First-principles data

## tetragonal ZrSiS(001)/B32 LiGa(100) interface
r2SCAN+rVV10 results
ideal work of separation (W_sep): 0.650 J m-2
shortest nearest-neighbor distance across the interface: 2.32 angstrom
ΔΦ (ZrSiS relative to LiGa): 1.03 eV

## cubic BN(110) on top of cubic Ge(111), fit 2
r2SCAN+rVV10 with HSE06 band edges results
valence band step from Ge to BN: -3.04 eV
conduction band step from Ge to BN: 2.08 eV

## orthorhombic BaBr2(101) on top of zircon-type CaCrO4(110)
r2SCAN+rVV10 with HSE06 band edges results
valence band step from CaCrO4 to BaBr2: 1.60 eV
conduction band step from CaCrO4 to BaBr2: 3.23 eV

## 2D heterostructure PbI2/BiOBr
r2SCAN+rVV10 with HSE06 band edges results
remark: this method failed a lab check: barrier for holes
valence band step from PbI2 to BiOBr: -1.14 eV

## I41/amd Sn(100) on C2/m Pt3Si(11-1)
r2SCAN+rVV10 results
ideal work of separation (W_sep): 2.33 J m-2
shortest nearest-neighbor distance across the interface: 2.65 angstrom
ΔΦ (Sn relative to Pt3Si): -1.24 eV

## Cu3Au-type HfIr3(100)/orthorhombic NiGe(001) interface
r2SCAN+rVV10 results
ideal work of separation (W_sep): 4.03 J m-2
shortest nearest-neighbor distance across the interface: 2.37 angstrom
ΔΦ (HfIr3 relative to NiGe): 0.573 eV

## 2D heterostructure Bi2Te3/MoTe2
HSE06 with r2SCAN's spin-orbit shift results
remark: unreliable, as it has next to no gap
calculated band gap Eg of MoTe2: 1.37 eV

## cubic InSb(110) on top of tetragonal LaCuOS(102)
r2SCAN+rVV10 with HSE06 band edges results
valence band step from LaCuOS to InSb: 0.212 eV
conduction band step from LaCuOS to InSb: -2.56 eV

## Fm-3m ZrO2(111) on Fm-3m SrO(100)
r2SCAN+rVV10 with HSE06 band edges results
valence band step from SrO to ZrO2: -2.71 eV
conduction band step from SrO to ZrO2: -2.49 eV

## SiO2 with a Pd overlayer
r²SCAN results
remark: a learned potential made the glass
metal gate effective work function: 4.82 eV
separated-electrode WF: 4.95 eV
unrelaxed W_sep: 0.478 J m-2

## body-centered cubic Na(100)/tetragonal ZrH2(101) interface
r2SCAN+rVV10 results
ideal work of separation (W_sep): 0.735 J m-2
shortest nearest-neighbor distance across the interface: 2.26 angstrom
ΔΦ (Na relative to ZrH2): -1.12 eV

## Fd-3m MgCu2(100) on I4/mmm TaNi2(001)
r2SCAN+rVV10 results
ideal work of separation (W_sep): 3.34 J m-2
shortest nearest-neighbor distance across the interface: 2.24 angstrom
ΔΦ (MgCu2 relative to TaNi2): -0.909 eV

## hexagonal YB2(10-10)/hexagonal CrSb(10-10) interface, fit 2
r2SCAN+rVV10 results
ideal work of separation (W_sep): 2.49 J m-2
shortest nearest-neighbor distance across the interface: 2.08 angstrom
ΔΦ (YB2 relative to CrSb): 0.113 eV

## trigonal Sc2C(0001)/rhombohedral Ga3PO7(11-20) interface, fit 2
r2SCAN+rVV10 results
shortest nearest-neighbor distance across the interface: 2.08 angstrom

## cubic AgBr(100) on top of rhombohedral Ba3Nb2O8(01-12)
r2SCAN+rVV10 with HSE06 band edges results
valence band step from Ba3Nb2O8 to AgBr: 1.93 eV
conduction band step from Ba3Nb2O8 to AgBr: -2.31 eV

## Cd2Ge2As3N (No. 5), partner: MgO(001)
r²SCAN results
Wad on MgO(001) (r2SCAN): 0.21 J m-2
wetting ratio on MgO(001) (r2SCAN): 0.13

## cubic LiBr(100) on top of cubic CdS(100)
r2SCAN+rVV10 with HSE06 band edges results
valence band step from CdS to LiBr: -0.723 eV
conduction band step from CdS to LiBr: 3.30 eV

## hexagonal LiPd(10-10)/rhombohedral NaHF2(01-12) interface
r2SCAN+rVV10 results
remark: this method failed a lab check: work of separation
ideal work of separation (W_sep): 0.497 J m-2

## M'-type GdTaO4(010)/hexagonal PrBr3(10-10) interface
r2SCAN+rVV10 results
ideal work of separation (W_sep): 0.291 J m-2
shortest nearest-neighbor distance across the interface: 2.50 angstrom
interface dipole (ID): -0.521 eV

## ZrO2 with a PtTa overlayer
r²SCAN results
remark: a learned potential made the glass; this method failed a lab check: effective work function on HfO₂
metal gate effective work function: 4.17 eV

## α-Ta(110) contact on hexagonal AlN(10-10)
r2SCAN+rVV10 with HSE06 band edges results
remark: this method failed a lab check: a barrier's change between two metals on one substrate
n-type Schottky barrier height: 2.56 eV
p-type Schottky barrier height: 3.08 eV

## Cu3Au-type NbIr3(110)/cubic V3Si(110) interface
r2SCAN+rVV10 results
ideal work of separation (W_sep): 7.06 J m-2
shortest nearest-neighbor distance across the interface: 2.40 angstrom
ΔΦ (NbIr3 relative to V3Si): 0.807 eV

## chalcopyrite AgInTe2(110) on top of cubic C(100)
r2SCAN+rVV10 with HSE06 band edges results
valence band step from C to AgInTe2: 0.560 eV
conduction band step from C to AgInTe2: -3.95 eV

## trigonal HfS2(0001) on top of α-GaGeTe(0001), fit 2
r2SCAN+rVV10 with HSE06 band edges results
valence band step from GaGeTe to HfS2: -1.56 eV
conduction band step from GaGeTe to HfS2: -0.519 eV